Calculated properties

Crystal  Case  Method  Remark  Result
amorphous gallium-zinc oxide (5:1 Ga:Zn)  Ga atom (bonded to 4 O; 3.25 Å from the defect) at interstitial H (charge -1; as a hydroxyl; nearest metals Ga at 2.5 Å, Ga at 2.5 Å, Ga at 2.5 Å, Zn at 2.6 Å and Ga at 3.2 Å)  DFT (r2SCAN)  such values missed their lab check; a learned potential made the glass; metals trap two of the electrons  ⁷¹Ga NMR quadrupolar coupling parameter C_Q -18.9 MHz; η (EFG) 0.47
amorphous indium-gallium oxide (1:5 In:Ga)  Ga atom (bonded to 5 O; 2.70 Å from the defect) at interstitial H (charge +1; as a hydroxyl; nearest metals Ga at 2.3 Å, Ga at 2.5 Å, Ga at 2.5 Å, Ga at 2.7 Å and Ga at 3.2 Å)  HSE06 on r2SCAN geometries  such values missed their lab check; a learned potential made the glass  ⁷¹Ga NMR quadrupolar coupling parameter C_Q -14.6 MHz
amorphous indium-gallium oxide (1:2 In:Ga)  Ga atom (bonded to 5 O; 3.15 Å from the defect) at an O vacancy holding one H (charge -1; as H on metal; the missing O was bonded to 1 In and 2 Ga; nearest metals Ga at 1.6 Å, In at 1.7 Å, Ga at 2.1 Å, Ga at 3.2 Å and Ga at 3.8 Å)  HSE06 on r2SCAN geometries  such values missed their lab check; a learned potential made the glass; metals trap two of the electrons, and in HSE06 such forms are almost never as stable as charge +1; the sign means little, as η is near 1  ⁷¹Ga NMR quadrupolar coupling parameter C_Q 13.9 MHz
a-Ga2O3  Ga atom (bonded to 4 O; 3.71 Å from the defect) at an O vacancy with one H 3.0 Å away (charge -1; as H on metal; the missing O was bonded to 3 Ga; the metals nearest to the vacant site are Ga at 1.5 Å, Ga at 1.8 Å, Ga at 2.3 Å, Ga at 3.2 Å and Ga at 3.5 Å)  HSE06 on r2SCAN geometries  such values missed their lab check; a learned potential made the glass; metals trap two of the electrons  ⁷¹Ga NMR quadrupolar coupling parameter C_Q -11.9 MHz